monoclinic CAsF5N2OSe2 [P21/c] by r²SCAN+D3(BJ) → atomic volume 14.8 Å³ per atom
FeSnSi2 [Cmcm] by GGA-PBEsol → atomic volume 14.7 Å³ per atom
TiZn2Al5 [C2/m], -1% biaxial strain in the (010) plane by MACE-MPA-0 (machine-learned potential) (remark: doubtful) → atomic volume 15.1 Å³ per atom
Ca2Ni6Cu3Ag [Imm2], +1.5% uniaxial strain along [001] by SOGGA → atomic volume 14.1 Å³ per atom